According to r2SCAN+rVV10, nadorite (PbSbO2Cl) has a heat of formation of -1.5 eV/atom.
According to optB86b-vdW, Tb2CI2 [P-3m1] has a heat of formation of -1.0 eV/atom.
At the r2SCAN level, Mg2CdIn5 [Pbam] shows a heat of formation of -0.1 eV/atom.
At the r2SCAN+rVV10 level, Ni2Te [P4/nmm] (no spin) shows a heat of formation of 0.0 eV/atom.
According to r2SCAN, BaZn2O3 [Cmc2_1] has a heat of formation of -2.0 eV/atom.
According to r2SCAN, YAl3Ge3 [R-3] has a heat of formation of -0.4 eV/atom.
At the r2SCAN level, ZnMo8O10 [I4_1md] shows a heat of formation of -1.7 eV/atom.
At the HSE06 level, YScO2(O2) [Cm] shows a heat of formation of -3.0 eV/atom.
At the r2SCAN level, Ni4Be3Si [R-3m] shows a heat of formation of -0.5 eV/atom.
At the HSE06 level, ZrSnSe4 [P-3m1] shows a heat of formation of -1.0 eV/atom.
At the r2SCAN level, 24R-carborundum [R3m] shows a heat of formation of -0.3 eV/atom. Experimentally, SiC (cubic, beta, F-43m) has a formation enthalpy of -65.3 kJ/mol (298.15 K).
At the r2SCAN level, LiThHg2 [Fm-3m] shows a heat of formation of -0.3 eV/atom.
According to r2SCANh, calcium gallium sulfide (CaGa2S4) [Fddd] has a heat of formation of -1.4 eV/atom.
According to r2SCAN, Sc2Co3Si [P6_3/mmc] has a heat of formation of -0.5 eV/atom.
At the r2SCAN level, Ni3RhGa4 [R3] shows a heat of formation of -0.4 eV/atom.
According to r2SCAN, Sc6O5 [C2/m] has a heat of formation of -2.9 eV/atom.
According to HSE06, Y9Sc2Ga3S21 [R3] has a heat of formation of -2.0 eV/atom.
At the r2SCANh level, CuNi3O6 [P-1] shows a heat of formation of -1.0 eV/atom.
According to r2SCAN+U, potassium chromite (KCrO2) [P6_3/mmc] has a heat of formation of -2.1 eV/atom.
At the r2SCAN+U level, Cr4SiSe8 [F-43m] shows a heat of formation of -0.6 eV/atom.
According to r2SCAN, BaLaAlO4 [P2_12_12_1] has a heat of formation of -3.4 eV/atom.
According to r2SCAN+rVV10, MgSb4Se7 [C2/m] has a heat of formation of -0.5 eV/atom.
At the r2SCAN+rVV10 level, Sc3SnB [Pm-3m] shows a heat of formation of -0.7 eV/atom.
According to r2SCAN+rVV10, La4Zn2O [I4/mmm] has a heat of formation of -1.0 eV/atom.
According to r2SCAN+rVV10, Ca(SH)I [P6_3mc] has a heat of formation of -1.4 eV/atom.
At the r2SCAN level, K2Ga3 [I4/mmm] shows a heat of formation of -0.2 eV/atom.
According to r2SCAN+rVV10, ZnSiAsP [Cc] has a heat of formation of -0.3 eV/atom.
At the HSE06 level, ScInS3 [I4_1/amd] shows a heat of formation of -1.4 eV/atom.
At the r2SCAN level, TiRu3C [Pm-3m] shows a heat of formation of -0.3 eV/atom.
According to r2SCAN, Fe3Zn5 [P4/mmm] has a heat of formation of 0.0 eV/atom.
According to r2SCAN, knorringite (Mg3Cr2Si3O12) has a heat of formation of -2.9 eV/atom.
At the r2SCAN+D4 level, Au2Sb3 [R-3m] shows a heat of formation of 0.0 eV/atom.